crystal	symmetry	method	remark	result
Ge2Mo2O7	C2/m	r²SCAN+U	-	ρ_calc 5.31 g/cc; decomposition energy ΔE_d (compound minus competing phases) 55 meV atom⁻¹
Ir5Sn7	I4mm	r2SCAN	-	ρ_calc 12.44 g/cc; decomposition energy ΔE_d (compound minus competing phases) 3 meV atom⁻¹; cohesive energy 5.14 eV per atom; Fermi-level density of states 0.35 per eV per atom
Y2GaSn	P21/m	r2SCAN	-	E_f -0.83 eV per atom
hexavanadium tridecaoxide	C2/m	r²SCAN+U	the magnetic order is undecided	maximum on-site magnetic moment 0.80 μ_B; volume magnetization μ_0M 0.21 T; spin polarization ratio at the Fermi energy (absolute value) 100 %; magnetic energy difference ΔE = E_other − E_FM (lowest-energy other order) 1 meV per magnetic atom
DyFe4Al8	I4/mmm	r2SCAN	4f moments left out	maximum on-site magnetic moment 1.99 μ_B; volume magnetization μ_0M 0.43 T; spin polarization ratio at the Fermi energy (absolute value) 46 %; magnetic energy difference ΔE = E_other − E_FM (lowest-energy other order) 5 meV per magnetic atom
La2Co2Ag	P4/mbm	r2SCAN	-	maximum on-site magnetic moment 1.47 μ_B; volume magnetization μ_0M 0.00 T; spin polarization ratio at the Fermi energy (absolute value) 0.00 %; magnetic energy difference ΔE = E_other − E_FM (lowest-energy other order) -27 meV per magnetic atom
MnFeB3	Cmcm	r2SCAN	-	E_f -0.29 eV per atom
spinel zinc gallium oxide	-	the RPA on formation and cohesion (on r²SCAN's orbitals)	-	E_coh (RPA) 4.42 eV per atom; ACFDT-RPA formation energy -2.08 eV per atom